Computed values

1. YAsTe (space group No. 62): DFT (PBE) volume 25 Å³/atom
2. KNaO (space group No. 215): r²SCANh volume 17 Å³/atom
3. Ni2ZnGe (space group Fm-3m): DFT (r2SCAN) volume 12 Å³/atom
4. PaMnSi2 (space group P21/m): DFT (r2SCAN) volume 16 Å³/atom